We ran r2SCAN+rVV10 on the band of the umbrella of CH3 bonded to N (mixed with the antisymmetric deformation of CH3 bonded to Si; 2 modes per cell) at the reacting site before the step O-H* + O-SiMe2(NMe2)* → (O)2SiMe2* + HNMe2 (earlier: SiMe2(NMe2)2 binds at O-H and loses NMe2 as HNMe2) on amorphous SiO₂ surface with 4.1 OH groups per nm² (1.5 nm² cell) (remark: such values missed their lab check in r2SCAN+rVV10; one small patch, and a learned potential made the glass) and found that its harmonic wavenumber (intensity-weighted mean) is 1443 cm-1 and its harmonic wavenumber with D in place of H is 1082 cm-1.
When the band of the symmetric N-H stretch of NH2 bonded to Si (the higher in wavenumber of 2 such; one mode per cell) at the reacting site after the step N-H* + MoO2Cl2 → N-MoO2Cl* + HCl on NH₂/H-terminated Si(100)-(2×1) (one of each per dimer, all NH₂ on the same side of the dimer row) (1.2 nm² cell) is calculated with rev-vdW-DF2 (remark: the product may have lower forms), the harmonic wavenumber is 3389 cm-1.
When a carbon dopant on a silicon site neighboring a carbon dopant on a silicon site (C_Si–C_Si) in β-Si₃N₄ (charge -4, C1 but nearly Cs symmetry, local vibrational mode: the 3rd highest of 5 found about its light atoms) is calculated with PBEsol at r2SCAN's lattice (remark: the structure may be metastable in r2SCAN; further local modes may be missing; may lie within the host's longitudinal optical band), the harmonic wavenumber is 1183 cm-1.
We ran HSE06 at r2SCAN's lattice on interstitial oxygen neighboring a hafnium dopant on an aluminum site (Oᵢ–Hf_Al) in alpha-Al₂O₃ in #167 (charge +1, C1 symmetry, local vibrational mode: the 2nd highest of 2, mainly a stretch of Al-O) (remark: its lab check passed, but had no case like this; may lie within the host's longitudinal optical band) and found that its harmonic wavenumber is 919 cm-1.